Calculated properties

HCl adsorbed on Si-terminated CoSi2(111) precovered with 10.8 H per nm², 1.12 nm² cell by r²SCAN+rVV10//rev-vdW-DF2 (remark: the same calculation in rev-vdW-DF2 missed its lab check on clean surfaces) => adsorption energy (negative if bound) -0.26 eV, change in adsorption energy from the clean surface (positive if weaker) -0.04 eV
MoBr4 adsorbate on Mo5Si3(110), Si-terminated by rev-vdW-DF2 (remark: this method missed its lab check; some starts fell apart, so it may be short-lived) => adsorption energy (negative if bound) -3.17 eV, formation energy (against Mo(s), HBr(g) and H2(g)) -4.00 eV
EtSH adsorbed on α-cristobalite SiO2(101) with 4.9 OCH3 per nm², coverage 0.61 per nm², intact by RPBE-D3//r²SCAN+rVV10 (remark: not checked against measurements; distant slab atoms move, so it may depend on the cell's size; at best metastable, as a reacted form is lower in r2SCAN+rVV10) => adsorption energy (negative if bound) -0.40 eV
adsorbed TaCl5 on the clean p(2×2)-reconstructed Si0.5Ge0.5(100) surface with buckled dimers, coverage 0.82 per nm², intact by ωB97M-V//r²SCAN+rVV10 (remark: the same calculation in r2SCAN+rVV10 missed its lab check; partly dissociated, with a bond stretched by over 18%; one random arrangement of the alloy) => adsorption energy (negative if bound) -2.32 eV
CO2/CO-covered δ-Ni2Si(100) (b < a < c, Ni-terminated, 5.7 CO/nm²), 1.05 nm² cell by rev-vdW-DF2 (remark: this method missed its lab check on clean surfaces) => adsorption energy (negative if bound) -0.25 eV
HCN adsorbed on Al-terminated D023-ZrAl3(110) by RPBE//rev-vdW-DF2 (remark: the same calculation in rev-vdW-DF2 missed its lab check) => adsorption energy (negative if bound) -1.12 eV, formation energy (against CH4(g), NH3(g) and H2(g)) 2.08 eV
HI adsorbate on Al/Cu-terminated θ-phase CuAl2(101) by optB88-vdW//rev-vdW-DF2 (remark: the same calculation in rev-vdW-DF2 missed its lab check; some starts fell apart, so it may be short-lived) => adsorption energy (negative if bound) -0.34 eV
SiMe3(NHSiMe3) adsorbed on fluorinated bixbyite Y2O3(111), with 3.1 bridging F per nm², coverage 0.52 per nm², intact by r²SCAN+rVV10 (remark: not checked against measurements) => adsorption energy (negative if bound) -1.17 eV